monoclinic (P21/c) ZrO2 with uncompensated vacancies on 6.25% of the O sites, stress-free, Zr32O60 cell
functional: HSE06 on r2SCAN+rVV10 geometries
remark: not checked against measurements
highest filled level relative to the polar Pca21 phase's (aligned at the anions): 0.60 eV
lowest empty level relative to the polar Pca21 phase's (aligned at the anions): -0.04 eV

Pbcn-Hf0.5Zr0.5O2 containing 6.25 at.% La (cation basis) and 3.12 at.% F (anion basis), zero stress, one Hf15Zr15La2O62F2 special quasirandom structure (SQS)
functional: HSE06 on r2SCAN+rVV10 geometries
remark: not checked against measurements
highest filled level relative to the polar Pca21 phase's (aligned at the anions): -0.28 eV
lowest empty level relative to the polar Pca21 phase's (aligned at the anions): 0.22 eV

lanthanum–silicon co-doped tetragonal Hf0.5Zr0.5O2 (P42/nmc), on 6.25% and 3.12% of cation sites respectively, with 1.56% of O sites vacant as compensation, zero stress, one Zr15Hf14La2SiO63 special quasirandom structure (SQS)
functional: HSE06 on r2SCAN+rVV10 geometries
remark: not checked against measurements
highest filled level relative to the polar Pca21 phase's (aligned at the anions): -0.14 eV
lowest empty level relative to the polar Pca21 phase's (aligned at the anions): 0.19 eV

tetragonal (P42/nmc) Hf0.5Zr0.5O2 with Ge on 18.8% of the cation sites, stress-free, one quasi-random Hf13Zr13Ge6O64 cell
functional: HSE06 on r2SCAN+rVV10 geometries
remark: not checked against measurements; the polar phase is strongly distorted; the tetragonal cell is distorted, and is tetragonal only on average
highest filled level relative to the polar Pca21 phase's (aligned at the anions): 0.02 eV
lowest empty level relative to the polar Pca21 phase's (aligned at the anions): 0.22 eV

monoclinic (P21/c) HfO2 with Ba on 3.12% of the cation sites and compensating vacancies on 1.56% of the O sites, stress-free, one quasi-random Hf31BaO63 cell
functional: HSE06 on r2SCAN+rVV10 geometries
remark: not checked against measurements
highest filled level relative to the polar Pca21 phase's (aligned at the anions): 0.02 eV
lowest empty level relative to the polar Pca21 phase's (aligned at the anions): 0.10 eV

antipolar Pbca phase of HfO2 with Sr substituted on 9.38% of the cation sites and 4.69% of the O sites vacant for charge compensation, zero stress, one Hf29Sr3O61 special quasirandom structure (SQS)
functional: HSE06 on r2SCAN+rVV10 geometries
remark: not checked against measurements; the polar phase is strongly distorted
highest filled level relative to the polar Pca21 phase's (aligned at the anions): -0.30 eV
lowest empty level relative to the polar Pca21 phase's (aligned at the anions): -0.20 eV

Pbca HfO2 doped with 6.25% Y on the cation sublattice, with 1.56% charge-compensating plus 3.12% uncompensated vacancies on the O sublattice, zero stress, one Hf30Y2O61 special quasirandom structure (SQS)
functional: HSE06 on r2SCAN+rVV10 geometries
remark: not checked against measurements; an electronic state is unsure
highest filled level relative to the polar Pca21 phase's (aligned at the anions): 0.11 eV
lowest empty level relative to the polar Pca21 phase's (aligned at the anions): 0.74 eV

monoclinic (P21/c) Hf0.5Zr0.5O2 with Y on 12.5% and Ce on 6.25% of cation sites and compensating vacancies on 3.12% of O sites, zero stress, one Hf13Zr13Y4Ce2O62 special quasirandom structure (SQS)
functional: HSE06 on r2SCAN+rVV10 geometries
remark: not checked against measurements; the polar phase is strongly distorted; a more distorted form of the stress-free polar phase is lower; the monoclinic phase is strongly distorted
highest filled level relative to the polar Pca21 phase's (aligned at the anions): -0.08 eV
lowest empty level relative to the polar Pca21 phase's (aligned at the anions): -0.31 eV

tetragonal (P42/nmc) Hf0.5Zr0.5O2 with Sm on 12.5% of the cation sites and compensating vacancies on 3.12% of the O sites, stress-free, one quasi-random Hf14Zr14Sm4O62 cell
functional: HSE06 on r2SCAN+rVV10 geometries
remark: not checked against measurements; the polar phase is strongly distorted; the tetragonal cell is distorted, and is tetragonal only on average; nearer to cubic than to tetragonal; 4f levels left out
highest filled level relative to the polar Pca21 phase's (aligned at the anions): -0.10 eV
lowest empty level relative to the polar Pca21 phase's (aligned at the anions): 0.19 eV

antipolar orthorhombic (Pbca) ZrO2 with Nd on 12.5% of the cation sites and compensating vacancies on 3.12% of the O sites, stress-free, one quasi-random Zr28Nd4O62 cell
functional: HSE06 on r2SCAN+rVV10 geometries
remark: not checked against measurements; the polar phase is strongly distorted; 4f levels left out
highest filled level relative to the polar Pca21 phase's (aligned at the anions): -0.08 eV
lowest empty level relative to the polar Pca21 phase's (aligned at the anions): -0.07 eV

Pbca HfO2 doped with 6.25% Sc on the cation sublattice, with 1.56% charge-compensating plus 3.12% uncompensated vacancies on the O sublattice, zero stress, one Hf30Sc2O61 special quasirandom structure (SQS)
functional: HSE06 on r2SCAN+rVV10 geometries
remark: not checked against measurements
highest filled level relative to the polar Pca21 phase's (aligned at the anions): -0.01 eV
lowest empty level relative to the polar Pca21 phase's (aligned at the anions): -0.11 eV

tetragonal (P42/nmc) Hf0.5Zr0.5O2 with La on 6.25% of the cation sites and Ta on 6.25% of the cation sites, stress-free, one quasi-random Hf14Zr14La2Ta2O64 cell
functional: HSE06 on r2SCAN+rVV10 geometries
remark: not checked against measurements
highest filled level relative to the polar Pca21 phase's (aligned at the anions): -0.13 eV
lowest empty level relative to the polar Pca21 phase's (aligned at the anions): 0.06 eV

tetragonal (P42/nmc) HfO2 with V on 6.25% of the cation sites and N on 3.12% of the anion sites, stress-free, one quasi-random Hf30V2O62N2 cell
functional: HSE06 on r2SCAN+rVV10 geometries
remark: not checked against measurements
highest filled level relative to the polar Pca21 phase's (aligned at the anions): 0.01 eV
lowest empty level relative to the polar Pca21 phase's (aligned at the anions): 0.42 eV

Ge-substituted ZrO2 with the tetragonal P42/nmc structure and an Ge cation fraction of 3.12%, zero stress, one Zr31GeO64 special quasirandom structure (SQS)
functional: HSE06 on r2SCAN+rVV10 geometries
remark: not checked against measurements
highest filled level relative to the polar Pca21 phase's (aligned at the anions): -0.13 eV
lowest empty level relative to the polar Pca21 phase's (aligned at the anions): 0.13 eV

(Lu, Nb):Hf0.5Zr0.5O2, antipolar orthorhombic Pbca, Lu/(all cations) = 12.5%, Nb/(all cations) = 12.5%, zero stress, one Hf12Zr12Lu4Nb4O64 special quasirandom structure (SQS)
functional: HSE06 on r2SCAN+rVV10 geometries
remark: not checked against measurements
highest filled level relative to the polar Pca21 phase's (aligned at the anions): -0.07 eV
lowest empty level relative to the polar Pca21 phase's (aligned at the anions): -0.12 eV

monoclinic (P21/c) HfO2 with N on 6.25% of the anion sites and compensating vacancies on 3.12% of the O sites, stress-free, Hf32O58N4 cell
functional: HSE06 on r2SCAN+rVV10 geometries
remark: not checked against measurements
highest filled level relative to the polar Pca21 phase's (aligned at the anions): 0.17 eV
lowest empty level relative to the polar Pca21 phase's (aligned at the anions): -0.05 eV

tetragonal P42/nmc Hf0.5Zr0.5O2 co-doped with Ta on 6.25% of cation sites and N on 3.12% of anion sites, zero stress, one Hf15Zr15Ta2O62N2 special quasirandom structure (SQS)
functional: HSE06 on r2SCAN+rVV10 geometries
remark: not checked against measurements
highest filled level relative to the polar Pca21 phase's (aligned at the anions): -0.14 eV
lowest empty level relative to the polar Pca21 phase's (aligned at the anions): 0.20 eV

monoclinic (P21/c) HfO2 with Y on 6.25% of the cation sites, Si on 3.12% of the cation sites and compensating vacancies on 1.56% of the O sites, stress-free, one quasi-random Hf29Y2SiO63 cell
functional: HSE06 on r2SCAN+rVV10 geometries
remark: not checked against measurements
highest filled level relative to the polar Pca21 phase's (aligned at the anions): 0.06 eV
lowest empty level relative to the polar Pca21 phase's (aligned at the anions): 0.04 eV

tetragonal (P42/nmc) ZrO2:Sb with Sb at a cation-site fraction of 6.25% and compensating V_O at an O-site fraction of 1.56%, zero stress, one Zr30Sb2O63 special quasirandom structure (SQS)
functional: HSE06 on r2SCAN+rVV10 geometries
remark: not checked against measurements
highest filled level relative to the polar Pca21 phase's (aligned at the anions): -0.29 eV
lowest empty level relative to the polar Pca21 phase's (aligned at the anions): 0.52 eV

antipolar orthorhombic (Pbca) Hf0.5Zr0.5O2 with La on 12.5% of the cation sites, Ce on 6.25% of the cation sites and compensating vacancies on 3.12% of the O sites, stress-free, one quasi-random Hf13Zr13La4Ce2O62 cell
functional: HSE06 on r2SCAN+rVV10 geometries
remark: not checked against measurements; the polar phase is strongly distorted; the antipolar phase is strongly distorted
highest filled level relative to the polar Pca21 phase's (aligned at the anions): -0.10 eV
lowest empty level relative to the polar Pca21 phase's (aligned at the anions): 0.02 eV

P21/c monoclinic phase of ZrO2 with Sc dopants on 12.5% of cation sites and Ta co-dopants on 12.5%, zero stress, one Zr24Sc4Ta4O64 special quasirandom structure (SQS)
functional: HSE06 on r2SCAN+rVV10 geometries
remark: not checked against measurements
highest filled level relative to the polar Pca21 phase's (aligned at the anions): -0.01 eV
lowest empty level relative to the polar Pca21 phase's (aligned at the anions): -0.24 eV

HfO2 in the orthorhombic Pbcn structure with 3.12% Ce substitution on the cation sublattice, zero stress, one Hf31CeO64 special quasirandom structure (SQS)
functional: HSE06 on r2SCAN+rVV10 geometries
remark: not checked against measurements
highest filled level relative to the polar Pca21 phase's (aligned at the anions): -0.37 eV
lowest empty level relative to the polar Pca21 phase's (aligned at the anions): -0.12 eV

(La, Nb):HfO2, antipolar orthorhombic Pbca, La/(all cations) = 6.25%, Nb/(all cations) = 6.25%, zero stress, one Hf28La2Nb2O64 special quasirandom structure (SQS)
functional: HSE06 on r2SCAN+rVV10 geometries
remark: not checked against measurements
highest filled level relative to the polar Pca21 phase's (aligned at the anions): -0.02 eV
lowest empty level relative to the polar Pca21 phase's (aligned at the anions): -0.07 eV

monoclinic (P21/c) Hf0.25Zr0.75O2 with uncompensated vacancies on 4.69% of the O sites, stress-free, one quasi-random Zr24Hf8O61 cell
functional: HSE06 on r2SCAN+rVV10 geometries
remark: not checked against measurements
highest filled level relative to the polar Pca21 phase's (aligned at the anions): 0.51 eV
lowest empty level relative to the polar Pca21 phase's (aligned at the anions): -0.12 eV